First-principles data

Q: What does r2SCAN give for Ga5P6H3 (P1)?
A: The density is 3.56 g/cm³, the energy above competing phases is 50 meV/atom and the cohesive energy is 3.30 eV/atom.

Task: estimate the r2SCAN result for ScMnCoRh intermetallic (F-43m).
Answer: density 7.54 g/cm³, cohesive energy 4.82 eV/atom and states at Fermi level 0.60 per eV per atom

Q: What does r2SCAN give for NaYb(CO<sub>3</sub>)<sub>2</sub> (R-3)?
A: The density is 4.45 g/cm³ and the cohesive energy is 5.70 eV/atom.

Task: estimate the PBE result for K5Hg2 (C2/c) (no spin).
Answer: density 2.71 g/cm³, cohesive energy 0.83 eV/atom and states at Fermi level 0.53 per eV per atom

Q: What does r2SCAN give for cobalt nickel silicide (CoNiSi) (Pnma)?
A: The density is 7.68 g/cm³, the energy above competing phases is 16 meV/atom, the cohesive energy is 5.09 eV/atom and the states at Fermi level is 0.43 per eV per atom.

Task: estimate the r²SCAN+rVV10 result for potassium diiodoaurate (I4/mcm).
Answer: density 5.37 g/cm³, energy above competing phases 55 meV/atom and cohesive energy 2.73 eV/atom

Task: estimate the r2SCAN result for cesium chromium telluride (CsCrTe<sub>2</sub>) (I-4m2).
Answer: density 4.84 g/cm³, energy above competing phases 136 meV/atom, cohesive energy 2.84 eV/atom and states at Fermi level 0.49 per eV per atom

Q: What does PBE give for calcium iodide (P-3m1)?
A: The density is 3.47 g/cm³, the energy above competing phases is -974 meV/atom and the cohesive energy is 3.16 eV/atom.
Experimentally, it has a density of 3956 kg/m³ (298 K) and a cohesive energy of 221.3 kcal/mol, or 3.199 eV per atom.

Task: estimate the r2SCAN result for strontium manganese silicide (SrMn<sub>2</sub>Si<sub>2</sub>) (I4/mmm).
Answer: density 4.43 g/cm³, cohesive energy 3.98 eV/atom and states at Fermi level 0.233 per eV per atom

Q: What does PBE give for Lu2Ni6B (Fm-3m)?
A: The density is 10.15 g/cm³, the energy above competing phases is 33 meV/atom, the cohesive energy is 5.25 eV/atom and the states at Fermi level is 1.15 per eV per atom.

Task: estimate the r²SCAN+U result for lithium zinc fluoride (Li<sub>3</sub>ZnF<sub>5</sub>) (I4<sub>1</sub>) (treated as non-magnetic).
Answer: density 3.42 g/cm³

Q: What does r2SCAN give for Zr<sub>3</sub>Ti<sub>2</sub>Bi<sub>3</sub> intermetallic (P6<sub>3</sub>/mcm)?
A: The density is 9.32 g/cm³, the energy above competing phases is 62 meV/atom, the cohesive energy is 4.47 eV/atom and the states at Fermi level is 0.73 per eV per atom.